First-principles data

r2SCAN+rVV10 run on MoTi₃Se₈ (space group #164) finished: electronic DOS in a window of about ±0.4 eV centered on the Fermi energy = 0.399 states/eV per atom
HSE06 run on Ag₃Ni₁₂Co (space group #123) (remark: doubtful: the cell isn't fully relaxed) finished: electronic DOS in a window of about ±0.4 eV centered on the Fermi energy = 0.380 states/eV per atom, electron spin polarization in an energy window around E_F = -41.61 %, max. atomic spin moment m_s = 2.285 μ_B